We ran r2SCAN meta-GGA on Sc$_2$Mg$_4$C (#166) (remark: the magnetic order is undecided) and found that its net moment is 0.10 μB/atom.
We ran r2SCAN meta-GGA on Sr$_2$Ho$_3$Te$_6$ (#12) and found that its volume is 34.9 Å³/atom.
Measurements on Al2O3 (α (corundum), R-3c) find a band gap of 9.0 eV (approximate value). We ran HSE06 hybrid DFT on Al2O3 (Pbcn) and found that its computed least direct gap is 7.50 eV.
We ran r2SCAN+U on the (12-32) face of Mg$_3$MoO$_6$ (#148) (remark: perhaps lowered by a distortion) and found that its surface energy is 1.05 J/m2.
We ran r2SCAN meta-GGA on the (100) surface of Hf2Ga2Al (Fdd2) and found that its surface energy is 1.77 J/m2.
We ran r2SCAN meta-GGA on K$_5$Na$_3$Ta$_3$Nb$_5$O$_{24}$ (#1) and found that its volume is 12.7 Å³/atom.
When ZnAlAsS (Pmn21) is calculated with r2SCAN+rVV10, without spin-orbit coupling, over all directions, the mean electron mass is 0.35 m_e.
We ran HSE06 hybrid DFT on BiB15Se16 (Cm) and found that its computed band gap is 1.83 eV.